Computed values

Calculations on CsCuCdF6 (Imma) with r2SCAN yield a mean atoms-in-molecules (AIM) basin volume for Cs of 37.2 Å^3, a mean atoms-in-molecules (AIM) basin volume for Cu of 6.9 Å^3, a mean atoms-in-molecules (AIM) basin volume for Cd of 14.4 Å^3 and a mean atoms-in-molecules (AIM) basin volume for F of 14.7 Å^3.

With r2SCAN, we obtain for PtAu2 (C2/m) a V/N of 16.7 A^3/atom.

With HSE06, we obtain for RaPb2S3 (Immm) a theoretical energy gap of 2.15 eV.

Calculations on Ba2Ag2NpS5 (C2/m) with r²SCAN+rVV10 shifted to the HSE06 gap yield a theoretical E_onset − E_g of 0.60 eV, a direct absorption onset at α = 10 μm⁻¹ of 2.79 eV, an absorption coefficient at 589 nm from direct transitions of 0.32 per μm and an ideal solar cell efficiency for a 0.5 μm thick absorber with direct absorption only of 13.1 %.

With r2SCAN, we obtain for CrRh2Zn (P4/mmm) a d_NN(Cr–Rh) of 2.59 Å and a d_NN(Rh–Zn) of 2.60 Å.

With r2SCAN, we obtain for Pd7GaGe2 (I4/mmm) a σ_abs/V for a small spherical nanoparticle in water at λ = 400–700 nm of 19 μm²/μm³ and a σ_abs/V for a small spherical nanoparticle in water at λ = 700–1350 nm of 4.6 μm²/μm³.

Calculations on C3H5NO2SZn (P2_12_12_1) with r²SCAN+rVV10 yield a magnitude of the Zn quadrupole coupling constant of 16.3 MHz, a frequency of the uppermost Zn NQR line of 4.57 MHz, an electric field gradient (EFG) V_zz at sulfur nuclei of 17.6 ×10²¹ V/m², an EFG asymmetry parameter η at the S site of 0.19, a magnitude of the S quadrupole coupling constant of 29.5 MHz and a frequency of the uppermost S NQR line of 14.8 MHz.

With r2SCAN, we obtain for SrLaAgGe (F-43m) a mean atoms-in-molecules (AIM) basin volume for Sr of 19.4 Å^3, a mean atoms-in-molecules (AIM) basin volume for La of 25.0 Å^3, a mean atoms-in-molecules (AIM) basin volume for Ag of 30.5 Å^3 and a mean atoms-in-molecules (AIM) basin volume for Ge of 35.6 Å^3.